Calculated properties

At the r2SCAN+rVV10 level, a surface O atom (bonded to 3 Zn, and to Zn of the adsorbate; level with the adsorbate-free surface's top heavy atom) beside the adsorbed product of the step O-H* + ZnMe2 → O-ZnMe* + CH4 on hydroxylated (0001) slab of wurtzite ZnO (bridging OH: 5.6 nm⁻²) (θ = 0.92 nm⁻²) (remark: the slab has an unscreened polarization field; the product may have lower forms) shows a min. O-Zn bond distance of 2.04 angstrom, a d_max(O–Zn) of 2.19 angstrom and a surface–adsorbate O–Zn bond length of 1.85 angstrom.